DFT results

When vacancy-assisted Al migration in W (space group Im-3m) (occupying the W lattice site, associated with a missing W atom) is calculated with optB86b-vdW on r2SCAN geometries (remark: the same calculation in r2SCAN missed its lab check on differences between solutes), the intrinsic diffusion activation energy (equilibrium vacancies) is 5.02 eV and the activation energy for diffusion with a frozen-in vacancy concentration is 1.75 eV.
When vacancy-assisted Y migration in NiSi (space group Pnma) (at a Ni lattice site with a paired Ni vacancy, cell axes ordered b < a < c, rich limits bounded by the pure elements or by spontaneously forming vacancies, no competing compounds included) is calculated with RPBE on r2SCAN geometries (remark: the same calculation in r2SCAN missed its lab check; diffusion in real samples may be far faster), the activation energy of diffusion with equilibrium vacancies, Ni-rich is 2.40 eV and the activation energy of diffusion with equilibrium vacancies, Si-rich is 1.48 eV.
We ran PBEsol on r2SCAN geometries on vacancy-assisted W migration in TiC (space group Fm-3m) (Ti sublattice, paired with V_Ti, rich limits at the elemental references or the onset of spontaneous vacancy formation, other compounds not considered) (remark: the same calculation in r2SCAN missed its lab check; a lower, disordered structure isn't counted; a lower path may be missing; diffusion in real samples may be far faster) and found that its activation energy of diffusion with equilibrium vacancies, Ti-rich is 10.40 eV and its activation energy of diffusion with equilibrium vacancies, C-rich is 9.73 eV.
When vacancy-assisted Na migration in Mo (space group Im-3m) (occupying the Mo lattice site, associated with a missing Mo atom) is calculated with RPBE on r2SCAN geometries (remark: the same calculation in r2SCAN missed its lab check on differences between solutes), the intrinsic diffusion activation energy (equilibrium vacancies) is 3.71 eV and the activation energy for diffusion with a frozen-in vacancy concentration is 0.92 eV.
We ran PBEsol on r2SCAN geometries on W migration by the vacancy mechanism in ZrB2 (space group P6/mmm) (on Zr's site, paired with a vacancy of Zr, rich limits set by the pure elements or spontaneous vacancies, ignoring other compounds) (remark: the same calculation in r2SCAN missed its lab check; may not be converged with the cell's size; diffusion in real samples may be far faster) and found that its activation energy of diffusion with equilibrium vacancies, Zr-rich is 12.08 eV and its activation energy of diffusion with equilibrium vacancies, B-rich is 8.84 eV.
We ran RPBE on r2SCAN geometries on Ru migration by the vacancy mechanism in Ta2AlC (space group P63/mmc) (on Al's site, paired with a vacancy of Al) (remark: the same calculation in r2SCAN missed its lab check; diffusion in real samples may be far faster) and found that its E_a for diffusion, equilibrium c_v, vs. bulk Al is 3.67 eV.
When vacancy-assisted Hf migration in Ir (space group Fm-3m) (occupying the Ir lattice site, associated with a missing Ir atom) is calculated with optB86b-vdW on r2SCAN geometries (remark: the same calculation in r2SCAN missed its lab check on differences between solutes), the intrinsic diffusion activation energy (equilibrium vacancies) is 4.21 eV and the activation energy for diffusion with a frozen-in vacancy concentration is 2.46 eV.
We ran r²SCAN on vacancy-assisted Co migration in TaSi2 (space group P6222) (Si sublattice, paired with V_Si, rich limits at the elemental references or the onset of spontaneous vacancy formation, other compounds not considered) (remark: this method missed its lab check; diffusion in real samples may be far faster) and found that its activation energy of diffusion with equilibrium vacancies, Ta-rich is 2.07 eV and its activation energy of diffusion with equilibrium vacancies, Si-rich is 2.76 eV.
We ran PBEsol on r2SCAN geometries on vacancy-assisted Ni migration in MoN (space group Pnma) (on the Mo site, paired with a V_Mo, axes b < c < a, rich limits from the pure elements or spontaneous vacancy formation, competing phases ignored) (remark: the same calculation in r2SCAN missed its lab check; the perfect host can distort, which makes this less sure; diffusion in real samples may be far faster) and found that its activation energy of diffusion with equilibrium vacancies, Mo-rich is 3.26 eV and its activation energy of diffusion with equilibrium vacancies, N-rich is 2.19 eV.
We ran RPBE on r2SCAN geometries on Fe migration by the vacancy mechanism in TiN (space group Fm-3m) (on N's site, paired with a vacancy of N, rich limits set by the pure elements or spontaneous vacancies, ignoring other compounds) (remark: the same calculation in r2SCAN missed its lab check; diffusion in real samples may be far faster) and found that its activation energy of diffusion with equilibrium vacancies, Ti-rich is 2.08 eV and its activation energy of diffusion with equilibrium vacancies, N-rich is 3.84 eV.
When Al migration by the vacancy mechanism in TaC (space group Fm-3m) (on C's site, paired with a vacancy of C, rich limits set by the pure elements or spontaneous vacancies, ignoring other compounds) is calculated with RPBE on r2SCAN geometries (remark: the same calculation in r2SCAN missed its lab check; diffusion in real samples may be far faster), the activation energy of diffusion with equilibrium vacancies, Ta-rich is 1.98 eV and the activation energy of diffusion with equilibrium vacancies, C-rich is 2.39 eV.
When vacancy-assisted Ti migration in Rh (space group Fm-3m) (occupying the Rh lattice site, associated with a missing Rh atom) is calculated with r²SCAN (remark: this method missed its lab check on differences between solutes), the intrinsic diffusion activation energy (equilibrium vacancies) is 3.74 eV and the activation energy for diffusion with a frozen-in vacancy concentration is 1.90 eV.
We ran RPBE on r2SCAN geometries on vacancy-assisted Co migration in TaN (space group P-6m2) (N sublattice, paired with V_N, rich limits at the elemental references or the onset of spontaneous vacancy formation, other compounds not considered) (remark: the same calculation in r2SCAN missed its lab check; a lower path may be missing; diffusion in real samples may be far faster) and found that its activation energy of diffusion with equilibrium vacancies, Ta-rich is 4.21 eV and its activation energy of diffusion with equilibrium vacancies, N-rich is 6.10 eV.
We ran PBEsol on r2SCAN geometries on vacancy-assisted Ta migration in HfN (space group Fm-3m) (Hf sublattice, paired with V_Hf, rich limits at the elemental references or the onset of spontaneous vacancy formation, other compounds not considered) (remark: the same calculation in r2SCAN missed its lab check; diffusion in real samples may be far faster) and found that its activation energy of diffusion with equilibrium vacancies, Hf-rich is 6.65 eV and its activation energy of diffusion with equilibrium vacancies, N-rich is 4.75 eV.
We ran r²SCAN on vacancy-assisted Ta migration in WSi2 (space group I4/mmm) (W sublattice, paired with V_W, rich limits at the elemental references or the onset of spontaneous vacancy formation, other compounds not considered) (remark: this method missed its lab check; may not be converged with the cell's size; a structure wasn't relaxed in its final electronic state; an upper bound; diffusion in real samples may be far faster) and found that its activation energy of diffusion with equilibrium vacancies, W-rich is 10.43 eV and its activation energy of diffusion with equilibrium vacancies, Si-rich is 9.49 eV.
When vacancy-assisted Co migration in Ti2AlN (space group P63/mmc) (occupying the Al lattice site, associated with a missing Al atom) is calculated with PBEsol on r2SCAN geometries (remark: the same calculation in r2SCAN missed its lab check; diffusion in real samples may be far faster), the E_a for diffusion, equilibrium c_v, vs. bulk Al is 4.05 eV.